Calculated properties

[r2SCAN] CaLa2In (P4/mmm, No. 123): ε_2^inter(3 eV) = 7.3, ε_2^inter(5 eV) = 6.8
[r2SCAN] HfTi2IrAu2Al3 (Amm2, No. 38): ε_2^inter(0.5 eV) = 39, ε_2^inter(0.75 eV) = 33, ε_2^inter(1 eV) = 39, ε_2^inter(1.25 eV) = 32, ε_2^inter(1.5 eV) = 29, ε_2^inter(2 eV) = 22